First-principles data

MACE-MPA-0+D3(BJ) (machine-learned potential) gives Y₄SeS₃Cl₄ [Fmm2] an isotropic shear modulus μ (Hill approximation) of 15.71 GPa, an E_VRH of 39.48 GPa, a largest normal-mode wavenumber at the simulation cell's Brillouin-zone center of 332.9 cm^-1, an E_mix (ref. YSCl and YSeCl, both Pmmn) of 2.852 meV/atom and a VRH Poisson's ratio of 0.256.
r2SCAN-L gives Sr₂Pd [I4/mmm] a formation energy per atom of -0.39 eV per atom.
SCAN+rVV10 gives Mg4Zn3O7 [I4/mmm] (-1.5% biaxial strain in the (001) plane) a calculated VBM–CBM gap of 2.36 eV.
DFT-PBEsol gives In₂AlAs₂Bi [Imm2] a cell volume per atom of 29.3 Å3/atom.
DFT (LDA) predicts that BSi2Sb [I-42d] (remark: doubtful: it includes the strain energy of another functional's geometry) has a formation energy per atom of 0.13 eV per atom.
DFT-HSE06 predicts that MgCrH6 [R-3] has a calculated VBM–CBM gap of 0.00 eV.
DFT-PBEsol gives Cs₂KLa₃Te₆ [C2/m] (remark: doubtful) a CBM effective mass of 0.54 m0.
LDA+SOC predicts that GeSSe [P3̄m1] (remark: doubtful: it includes the strain energy of another functional's geometry) has a formation energy per atom of -0.22 eV per atom.
r2SCAN+D3(BJ) gives PtTiTe₃S [P3m1] (remark: without LO-TO splitting) a top zone-centre optical mode of 273 cm^-1.
PET-MAD-S 1.6+D3(BJ) (machine-learned potential) gives Ga₂Se₅ [I4/m] a minimum optical phonon frequency ω_min at the Γ point (imaginary modes negative) of 74.37 cm^-1, a κl,avg (300 K) of 3.256 W/m·K, a phonon thermal conductivity perpendicular to the c-axis at 300 K of 2.690 W/m·K, a lattice contribution to the c-axis thermal conductivity at 300 K of 4.388 W/m·K and a mean phonon thermal conductivity κph at 300 K, excluding phonon-isotope scattering of 3.307 W/m·K.
PBEsol+D3 predicts that α-magnesium sulfate (at a pressure of 7.5 GPa) has a calculated lowest direct bandgap of 6.360 eV.
OFR2 predicts that YZrSb [P4/nmm] has a cell volume per atom of 24.9 Å3/atom.
DFT-HSE06 gives InGa₄P₂As₃ [R3m] (under biaxial strain of +2.4% in the (0001) plane, other dimensions fixed) (remark: without LO-TO splitting) a top zone-centre optical mode of 364 cm^-1.
DFT (LDA) predicts that Sc3NiPt2 [P-3m1] has a cell volume per atom of 16.2 Å3/atom.
PET-OMAD-S (machine-learned potential) predicts that cristobalite-type boron phosphate has a C44 of 63.84 GPa, a VRH Poisson's ratio of 0.105, a longitudinal wave speed cL in a polycrystal of 7.016 km s⁻¹, a speed of sound (shear waves, polycrystal) of 4.662 km s⁻¹ and a θD^el of 688.6 K.
DFT-PBEsol predicts that K₂CrOCl₅ [Cm] has a formation energy per atom of -1.49 eV per atom.
DFT-PBEsol predicts that Ni5Pb [Cmmm] has a mean density of states in a window of roughly ±0.2 eV centred on EF of 1.502 states/eV per atom, a spin polarization near the Fermi level of -20.17 %, an isotropic shear modulus μ (Hill approximation) of 60.10 GPa, an E_VRH of 162.5 GPa, a largest local magnetic moment (spin contribution) of 0.121 μB and a VRH Poisson's ratio of 0.352.
vdW-DF predicts that Ca₂Mn₃As₂O₂ [I4̄m2] has a net magnetic moment μ of 0.48 Bohr magnetons per atom.
DFT-r2SCAN predicts that Pt₂ZnB [Imma] has a D_calc of 13.59 g/cc, an average nearest-neighbor distance of 2.180 angstrom, a length of lattice vector a of 5.629 angstrom, a length of lattice vector b of 7.280 angstrom, a lattice parameter c of 5.561 angstrom and an average Zn-site bond length (first coordination sphere) of 2.525 angstrom.
DFT-HSE06 gives YPdZnGe2 [I-4m2] (remark: without LO-TO splitting) a top zone-centre optical mode of 282 cm^-1.
SG4 predicts that BaMgAu [P6̄m2] has a mean density of states in a window of roughly ±0.2 eV centred on EF of 0.639 states/eV per atom, a ⟨vF⟩ of 5.210 10⁵ m/s, a direction-averaged Drude plasma frequency of 4.246 eV, an in-plane Drude plasma frequency of 4.624 eV, a Drude plasma frequency for light polarized along c of 3.365 eV and a (ρλ)_avg over directions of 16.90 10⁻¹⁶ Ω m².
r2SCAN+D4 predicts that In₃Al₂N₂P₃ [R3m] (+2.4% axial strain in the [11̄00] direction) has an energy difference ΔE with respect to the unstrained lattice of 3.912 meV/atom and an axial stress under uniaxial loading (tensile positive) of 2.892 GPa.
GLLB-SC predicts that YTlSe₂ [P6₃/mmc] (ε_biax = +2% in the (0001) plane) has a calculated VBM–CBM gap of 2.48 eV.
TM gives CoNi₇ [Fm3̄m] (in the CoIr₇ lattice) a mean density of states in a window of roughly ±0.2 eV centred on EF of 1.778 states/eV per atom, a spin polarization near the Fermi level of -80.96 % and a largest local magnetic moment (spin contribution) of 2.028 μB.